formula	case	functional	remark	⁶⁷Zn NMR quadrupolar coupling parameter C_Q [MHz]
Ga-Zn-O in the amorphous phase (Ga:Zn at. ratio 1:2)	Zn atom (bonded to 3 O at 1.87 to 1.96 Å), melt-quench model no. 5, without defects	HSE06 on r2SCAN geometries	such values missed their lab check; a learned potential made the glass	49.1
In-Zn-O in the amorphous phase (In:Zn at. ratio 1:5)	Zn atom (bonded to 4 O; 2.44 Å from the defect) at interstitial H (charge +1; as a hydroxyl; nearest metals Zn at 2.3 Å, Zn at 2.4 Å, Zn at 2.8 Å, Zn at 2.8 Å and Zn at 2.8 Å)	LAK on r2SCAN geometries	such values missed their lab check; a learned potential made the glass	-25.7